DFT results

1. Cl2 F1 La1 in C2/c, #15: r2SCAN meta-GGA formation energy -3.3 eV/atom
2. Be2 Nb4 Si1 Zr1 in I4/mcm, #140: r2SCAN meta-GGA formation energy -0.3 eV/atom
3. BaPtO3 in Pm-3m: HSE06 hybrid DFT formation energy -1.3 eV/atom
4. Bi1 I1 La4 O4 in C2/m, #12: r²SCAN+rVV10 formation energy -3.1 eV/atom
5. As2 K4 Mg1 in P4̄m2, #115: DFT (PBE) formation energy -0.2 eV/atom
6. ordered Cs₀.₅Rb₀.₅Br in R3̄m, #166: DFT (PBE) formation energy -1.8 eV/atom
7. Ra2FeMoO6 in P-6m2: r2SCAN meta-GGA formation energy -2.4 eV/atom
8. Cl4 Li2 Pd1 in C2/m, #12: HSEsol formation energy -1.4 eV/atom